Q: What does HSE06 give for Bi$_{12}$GeO$_{20}$ (space group #197)?
A: The computed least direct gap is 4.03 eV, the computed band gap with spin-orbit coupling is 3.35 eV, the density is 9.04 g/cm³ and the energy above competing phases is -5 meV/atom.
Experiment gives it a band gap of 3.25 eV (photoconductivity) and a density of 9.22 g/cm³.

Task: estimate the HSE06 result for HgZnSnTe4 (space group P-421m).
Answer: computed band gap 1.10 eV

Task: estimate the r2SCAN result for YSeS (space group #14).
Answer: energy of formation -1.87 eV per atom

Q: What does r2SCAN give for AlB2-type MnB$_{2}$?
A: The density is 5.37 g/cm³, the energy above competing phases is -1 meV/atom, the cohesive energy is 5.52 eV/atom and the states at Fermi level is 0.08 per eV per atom.
Measurements on it find a density of 5.3 g/cm³ (hexagonal, 298 K).

Q: What does r2SCAN give for BiSc6Se5 (space group C2/m)?
A: The energy of formation is -1.62 eV per atom.

Task: estimate the r2SCAN result for ZnBe$_{4}$Se$_{5}$ (space group #119).
Answer: volume 18.2 Å³ per atom

Q: What does r2SCAN give for K$_{8}$Al$_{2}$O$_{7}$ (space group #14)?
A: The bulk modulus is 43 GPa.

Q: What does r2SCAN+rVV10 give for KIn$_{4}$(PF$_{6}$)$_{4}$Br (space group #79) (temperature: 300, phases: crystal)?
A: The volume of the crystal at 300 K, by ab initio dynamics is 16.52 Å³ per atom.